First-principles data

r2SCAN (VASP) gives In replacing Au at the coherent twin interface with (111) twin plane in Au in Fm-3m (bulk site taken as the zero of energy) (remark: not checked against measurements) a site energy at 0.0 Å from the fault center (hexagonal stacking) of -0.038 eV, a site energy at 2.4 Å from the fault center (cubic stacking) of -0.025 eV and a site energy at 4.8 Å from the fault center (cubic stacking) of -0.006 eV.
r2SCAN (VASP) gives interstitial Li at the I3 (T2) stacking fault on (0001) in Ge in P63/mmc (charge +1, relative to its lowest site in the bulk) (remark: not checked against measurements) an E_seg (0.0 Å from the fault midplane, coordinated by 6 Ge) of 0.025 eV, an E_seg (2.9 Å from the fault midplane, coordinated by 4 Ge) of 0.086 eV, an E_seg (3.7 Å from the fault midplane, coordinated by 4 Ge) of 0.085 eV and an E_seg (11.6 Å from the fault midplane, coordinated by 6 Ge) of 0.582 eV.